First-principles data

Mg diffusion along the coincidence interface of Cu(111) with Ru(0001), matched at 13:12 surface cells, rotated by 16.1°, Ru strained by -2.7% and -2.7% / DFT (r2SCAN) (remark: this method missed its lab check; an idealized interface) / E$_{seg}$ relative to the most stable bulk Cu site (negative = bound): -0.22 eV